Task: estimate the r²SCAN result for the (110) surface of VW4Ge2Si (I4/mcm).
Answer: work function Φ 4.74 eV

Task: estimate the r²SCAN+rVV10 result for Ag1 Cu1 Mg1 Se1 Si1 Te3 (Pc).
Answer: bulk modulus B 52 GPa